DFT results

(010) CsSbO2 surface (C2/c, No. 15) | r2SCAN+rVV10 | ionization potential 3.59 eV
(001) CaYCuI6 surface (C2, No. 5) | r2SCAN+rVV10 | ionization potential 5.84 eV
(103) lanthanum oxytelluride surface (I4/mmm, No. 139) | r2SCAN+rVV10 | ionization potential 3.69 eV
(001) Cs2GeI4 surface (I4/mmm, No. 139) | optB86b-vdW | ionization potential 4.47 eV
(110) ScAl2N3 surface (Cmc2_1, No. 36) | r2SCAN | ionization potential 4.55 eV
(01-12) AuGaO2 surface (R-3m, No. 166) | r2SCAN+rVV10 | ionization potential 4.93 eV
(100) zinc peroxide surface (Pa-3, No. 205) | r2SCAN+rVV10 | ionization potential 5.38 eV
(10-14) Ga5Al(BO3)6 surface (P-3, No. 147) | r2SCAN | ionization potential 7.77 eV
(10-1) ThN2H2 surface (P2_1/m, No. 11) | r2SCAN+rVV10 | ionization potential 4.00 eV
(0001) potassium hexachloroplumbate surface (P-31m, No. 162) | r2SCAN+rVV10 | ionization potential 8.23 eV
(100) pyrite-type platinum diphosphide surface (Pa-3, No. 205) | r2SCAN+rVV10 | ionization potential 5.64 eV
PtSiS (P213), (100) surface | r2SCAN | ionization potential 5.65 eV
(11-20) boron phosphide surface (P6_3mc, No. 186) | r2SCAN | ionization potential 5.63 eV
(100) BiSF surface (P2_1/m, No. 11) | r2SCAN+rVV10 | ionization potential 5.97 eV
(0001) TlSc2InSe4 surface (R-3m, No. 166) | r2SCAN+rVV10 | ionization potential 4.70 eV
(102) PaON surface (P4/nmm, No. 129) | r2SCAN | ionization potential 5.65 eV